Computed values

HSE06 gives a lanthanum-on-hafnium substitution adjacent to a phosphorus-on-silicon substitution in hafnon (HfSiO4) (charge -1, spin 1/2, about C1 symmetry, nucleus: O with 1 P at 1.68 Å and 2 Hf at 2.11 to 2.18 Å, 1.68 Å from the atom with the most spin) (remark: this charge is never the stable one) a ¹⁷O hyperfine coupling (Axx + Ayy + Azz)/3 of -129 MHz, an anisotropic part b of the ¹⁷O hyperfine interaction (A∥ = a_iso + 2b) of -25.0 MHz, a nuclear quadrupole coupling constant of ¹⁷O of -4.33 MHz, a quadrupolar asymmetry parameter ηQ of 0.72, a ∫(ρ↑ − ρ↓) dV over the atom's Voronoi cell of 0.158 electrons and an integrated s spin density inside the atomic PAW sphere of 0.014 electrons.